formula	space group	functional	E$_{form}$ [eV atom⁻¹]
trigonal SnGe$_2$Te$_3$	P3m1, #156	PET-MAD-S 1.6 (machine-learned potential)	-0.11
orthorhombic AuBiNb$_2$O$_6$	Pmm2, #25	DFT (PBEsol)	-1.90